ZrN [Fm-3m], dissolved Ni, rich limits set by the pure elements or spontaneous vacancies, ignoring other compounds | r2SCAN meta-GGA (remark: this method missed its lab check) | equilibrium activation energy for diffusion by the Zr vacancy mechanism, relative to its most stable site (Zr-rich limit): 6.77 eV | equilibrium Ea for N-vacancy-assisted diffusion from the ground-state site, Zr-rich: 3.04 eV | equilibrium Ea for Zr-vacancy-assisted diffusion from the ground-state site, N-rich: 2.62 eV | equilibrium activation energy for diffusion by the N vacancy mechanism, relative to its most stable site (N-rich limit): 7.75 eV